DFT results

Within HSE06 on r2SCAN geometries, an O atom (bonded to 1 In, 1 Ga and 2 Zn at 1.91 to 2.15 Å) (the lower in coupling of 2 such) in amorphous InGaZnO_x (In/Ga/Zn molar ratio 1/1/2) (quenched sample no. 4, free of defects) (remark: such values missed their lab check; a learned potential made the glass) is found to have a quadrupole coupling C_Q of ¹⁷O of -3.18 MHz.
An O atom (bonded to 2 In and 1 Ga at 1.91 to 2.14 Å) in InGaZnO₄ in a low-density amorphous state at 4.75 g/cm³ (quenched sample no. 2, free of defects) was studied in r2SCAN with semicore states (remark: such values missed their lab check; a learned potential made the glass), where its quadrupole coupling C_Q of ¹⁷O equals 4.20 MHz.
An O atom (bonded to 2 In, 1 Ga and 1 Zn; to 1 In, 1 Ga and 1 Zn without the defect; 2.74 Å from the defect) at an O vacancy (charge 0; the missing O was bonded to 2 In, 1 Ga and 1 Zn; nearest metals In at 1.4 Å, Ga at 1.7 Å, Zn at 2.5 Å, In at 2.5 Å and In at 3.7 Å) in amorphous InGaZnO_x (In/Ga/Zn molar ratio 3/1/1) was studied in DFT-r2SCAN (remark: such values missed their lab check; a learned potential made the glass; the sign means little, as η is near 1), where its quadrupole coupling C_Q of ¹⁷O equals 3.92 MHz and its field-gradient asymmetry η equals 0.90.
Within HSE06 on r2SCAN geometries, an O atom (neighbours Zn at 1.98 Å (which has 5 O), In at 2.06 Å (5 O), In at 2.18 Å (5 O); 3.78 Å from the defect) at an O vacancy holding one H (charge -1; as H on metal; the missing O was bonded to 3 In; nearest metals In at 1.5 Å, In at 2.2 Å, Ga at 2.5 Å, In at 2.7 Å and In at 3.5 Å) in amorphous In-Ga-Zn oxide (In:Ga:Zn = 3:1:2) (remark: such values missed their lab check; a learned potential made the glass; it may ionize in a larger cell; metals trap two of the electrons, and in HSE06 such forms are almost never as stable as charge +1; includes a lasting rearrangement of the glass) is found to have a quadrupole coupling C_Q of ¹⁷O of 5.57 MHz and a field-gradient asymmetry η of 0.53.